Computed values

Formula & Symmetry & Method & Remark & Result \\
\hline
Y4Al2O9 & P21/c & r²SCAN & - & vibrational Helmholtz energy A$_{vib}$ at 50 K 70 meV atom⁻¹; vibrational Helmholtz energy A$_{vib}$ at 100 K 69 meV atom⁻¹; vibrational Helmholtz energy A$_{vib}$ at 200 K 60 meV atom⁻¹; vibrational Helmholtz energy A$_{vib}$ at 298 K 45 meV atom⁻¹; vibrational Helmholtz energy A$_{vib}$ at 600 K -38 meV atom⁻¹; vibrational Helmholtz energy A$_{vib}$ at 1000 K -203 meV atom⁻¹ \\
Ba$_2$MgGa$_2$P$_4$ & C2/m & r2SCAN + SOC & The undoped crystal's own electrons and holes change the coefficient by 10 μV/K or more up to 10¹⁹ per cm³ at 600 K and up to 10²⁰ at 900 K, and the second set's often at heavier doping and lower temperature too. Those values, of which some even have their sign reversed, hang on the gap, and on giving electrons and holes the same relaxation time. r2SCAN usually makes a gap too narrow. HSE06 gives these bands a gap of 0.91 eV & n$_i$ at room temperature 1.5e+15 cm^-3; n$_i$ at 600 K 9.1e+17 cm^-3; n$_i$ at 900 K 9.8e+18 cm^-3 \\